Calculated properties

- Rb2HgTe (Fm-3m): MS2 (remark: doubtful: it includes the strain energy of another functional's geometry) formation enthalpy -0.73 eV per atom
- Cs4KH5 (R-3m): LDA (remark: doubtful: it includes the strain energy of another functional's geometry) formation enthalpy -0.28 eV per atom
- cubic Ni4LuGe (F-43m, #216): r2SCAN+rVV10 formation enthalpy -0.33 eV per atom
- orthorhombic Ni3MnY2Ge4 (C222, #21): r²SCAN (remark: doubtful: a missing or small moment may come from starting with too little spin, or none) formation enthalpy -0.61 eV per atom